Simulation summary

Calculations on a molybdenum dopant on a silicon site in 4H-SiC (P6$_3$mc, no. 186) (4H polytype, charge 0, spin 1, on the quasi-cubic site of Si, about C3v symmetry, nucleus: C with 3 Si at 1.87 Å and 1 Mo at 2.07 Å, 2.07 Å from the atom with the most spin) with r²SCAN on HSE06 geometries yield a Voronoi atomic spin population ρ of 0.042 electrons.
With HSE06, we obtain for the oxygen–niobium complex ($\mathrm{O_{i}}$–$\mathrm{Nb_{Hf}}$) in baddeleyite-type HfO$_2$ (charge 0, spin 1/2, about C1 symmetry, nucleus: Hf with 7 O at 2.05 to 2.26 Å, 3.12 Å from the atom with the most spin) (remark: this charge is never the stable one) a Voronoi atomic spin population ρ of -0.008 electrons and a d contribution to the site's PAW-sphere spin magnetisation of -0.007 electrons.